Calculated properties

DFT (r2SCAN) run on YTi2Zn9 (R-3m) finished: Y magnetic moment = 0.05 μ_B, Ti magnetic moment = 1.07 μ_B
DFT (r2SCAN) run on Cr5Fe (Cmmm) finished: Fe magnetic moment = -0.41 μ_B
r²SCAN+rVV10 run on LaScSb (P4/nmm) finished: La magnetic moment = 0.21 μ_B, Sc magnetic moment = 0.29 μ_B
DFT (r2SCAN) run on CoPd5 (P-62m) finished: Co magnetic moment = 2.43 μ_B
DFT (r2SCAN) run on Hf2Zn3Al (P6_3/mmc) finished: Hf magnetic moment = 0.47 μ_B
r²SCAN+U run on Li4CrSiO6 (C2) finished: Cr magnetic moment = 1.68 μ_B
DFT (r2SCAN) run on Ba2GaGe (Amm2) finished: Ga magnetic moment = 0.10 μ_B
r²SCAN+U run on BaSr7CoFe7O24 (R3m) finished: Co magnetic moment = 2.70 μ_B